DFT results

r2SCAN+rVV10 run on Gd:ZrO₂ in the antipolar Pbca phase, 12.5 cation% Gd, with compensating V_O on 3.12% of O sites, +2% biaxial strain relative to the polar phase's (111) plane, lowest-energy orientation for this phase, one Zr₂₈Gd₄O₆₂ SQS cell finished: effective number of nearest neighbors of Gd = 6.8, mean bond length at Gd sites = 2.336 Å, effective number of nearest neighbors of Zr = 6.5, mean bond length at Zr sites = 2.152 Å, effective number of nearest neighbors of O = 3.3, mean bond length at O sites = 2.165 Å